A defect pair of a substitutional F impurity at the O site and a substitutional B impurity at the Si site in disilicon dinitride oxide (Cmc2<sub>1</sub>, No. 36) was studied in HSE06, where its binding energy (isolated defects minus complex) for (B<sub>Si</sub>-F<sub>O</sub>)<sup>0</sup> from B<sub>Si</sub><sup>-1</sup> + F<sub>O</sub><sup>+1</sup> equals 2.80 eV.